Computed values

With r2SCAN+rVV10, we obtain for the etch step (*Si)2(*SiCl)SiCl + HCl(g) → (*Si)2SiCl2 + *SiHCl (HCl breaking the Si-Si dimer bond; biaxially strained by +2%) on Cl-terminated Si(100)-(2×1) (one Cl per dimer atom) (cell area 1.23 nm²) a product Si-Cl bond length (new bond) of 2.06 Å and a product Si-H bond length (new bond) of 1.50 Å.